Simulation summary

Task: estimate the RPBE on rescaled r2SCAN geometries result for a free-standing (110) nanofilm (thickness 1.05 nm) of ruthenium monoaluminide (space group Pm-3m) (5 atomic layers, with 7.9 F atoms/nm² adsorbed in an ordered layer on the top face, 300 K, current along [001]) (remark: not checked against measurements; functionals differ widely on its moments).
Answer: Sharvin conductance per unit width 14.3 G₀/nm, specific ballistic conductance G$_b$/A 1.04 ×10¹⁵ S/m², specific ballistic conductance (G/A) divided by its bulk value 0.835, conductivity relative to bulk at the same constant relaxation time 0.584 and ballistic conductance relative to the clean film along the same crystal direction 0.926